Computed values

BLYP run on trigonal Cl₆CsMnY (P-31m, #162) finished: magnetic moment per atom = 0.56 μB/atom
DFT-r2SCAN run on rhombohedral Co₃Ge₂ (R-3m, #166) finished: magnetic moment per atom = 0.33 μB/atom
SOGGA run on trigonal AgAuCoSn₂ (P3m1, #156), magnetic ordering: ferromagnetic finished: magnetic moment per atom = 0.00 μB/atom
r²SCAN+D3(BJ) run on tetragonal C₄H₁₂I₂CuN₂₀ (P4nc, #104) finished: magnetic moment per atom = 0.03 μB/atom
DFT-PBEsol run on GdMnRuSi2 (I-4m2) finished: magnetic moment per atom = 0.88 μB/atom
LDA+SOC run on Ti5Fe4Ir (P4/mmm) finished: magnetic moment per atom = 0.06 μB/atom
DFT-r2SCAN run on WNi7 (Fm-3m) finished: magnetic moment per atom = 0.21 μB/atom
DFT-HSE06 run on tetragonal ClCs₂F₅NaV (I4mm, #107), magnetic ordering: ferromagnetic finished: magnetic moment per atom = 0.20 μB/atom
DFT-r2SCAN run on trigonal Al₂Ir₃Mn (P-3m1, #164), 20 GPa finished: magnetic moment per atom = 0.69 μB/atom
DFT-PBEsol run on hexagonal CoMn₂Ni (P-6m2, #187), keeping the CoNiPt₂ lattice (remark: doubtful: two programs disagree under PBEsol) finished: magnetic moment per atom = 2.31 μB/atom
DFT-HSE06 run on trigonal F₆NiRu (P312, #149), -3% strain along the [1-100] axis, no transverse cell relaxation finished: magnetic moment per atom = 0.50 μB/atom
PBEsol+SOC run on rhombohedral Cr₃S₈Ta (R-3m, #166), spin-parallel state finished: magnetic moment per atom = 0.57 μB/atom
DFT-PBEsol run on orthorhombic Fe₃MnNi₃Pt (Imm2, #44), (001)-plane biaxial strain: +1%, cell clamped out of plane finished: magnetic moment per atom = 1.59 μB/atom
HSEsol run on Mn3Ga2Si (Cmmm) finished: magnetic moment per atom = 1.87 μB/atom
DFT-r2SCAN run on Mn5Zn (Cmmm), on the lattice of Mn5Al (remark: doubtful) finished: magnetic moment per atom = 0.41 μB/atom
PBEsol+SOC run on rhombohedral AsCuFeS₆Sb (R3, #146) finished: magnetic moment per atom = 0.04 μB/atom
r²SCAN+rVV10 run on TiVMn2S8 (P-1), P-1 order with 33% unlike pairs finished: magnetic moment per atom = 0.59 μB/atom
DFT-r2SCAN run on tetragonal Co₂Fe₆NiPt (P4mm, #99) finished: magnetic moment per atom = 2.24 μB/atom
DFT (LDA) run on rhombohedral Br₁₂CrCs₄Sn (R-3m, #166) finished: magnetic moment per atom = 0.11 μB/atom
DFT-PBEsol run on FeNi5 (P4/mmm), +2% biaxial strain in the (001) plane finished: magnetic moment per atom = 0.95 μB/atom
HSE06+D3(BJ) run on triclinic Cl₇FeTe (P1, #1), 2 GPa finished: magnetic moment per atom = 0.56 μB/atom
SCAN run on Mn2C (Pnnm), +1.6% uniaxial strain along [010] finished: magnetic moment per atom = 1.74 μB/atom
DFT-HSE06 run on orthorhombic Co₅IrTi₆ (Immm, #71), +1% [010] uniaxial strain finished: magnetic moment per atom = 0.45 μB/atom
r²SCAN+rVV10 run on tetragonal CoFe₄Ni₁₅ (P4/mmm, #123), 3 GPa finished: magnetic moment per atom = 1.27 μB/atom